r2SCAN+rVV10 gives triclinic C16H28N10NiO10 (space group P-1) a Bader volume averaged over Ni sites of 9.0 Å³, a Bader volume averaged over C sites of 8.9 Å³, a Bader volume averaged over O sites of 17.4 Å³, a Bader volume averaged over N sites of 12.1 Å³ and a Bader volume averaged over H sites of 4.1 Å³.
r2SCAN+rVV10 gives monoclinic Cs2MnP2Se6 (space group P21/c) a Bader volume averaged over Cs sites of 37.9 Å³, a Bader volume averaged over Mn sites of 12.9 Å³, a Bader volume averaged over P sites of 14.2 Å³ and a Bader volume averaged over Se sites of 35.1 Å³.
r2SCAN gives tetragonal LaZn2GaGe (space group P4/nmm) a Bader volume averaged over La sites of 22.8 Å³, a Bader volume averaged over Zn sites of 16.1 Å³, a Bader volume averaged over Ga sites of 19.4 Å³ and a Bader volume averaged over Ge sites of 23.2 Å³.
r2SCAN predicts that monoclinic Y4CNSe2 (space group P2/m) has a Bader volume averaged over Y sites of 14.6 Å³, a Bader volume averaged over C sites of 20.9 Å³, a Bader volume averaged over N sites of 18.4 Å³ and a Bader volume averaged over Se sites of 29.1 Å³.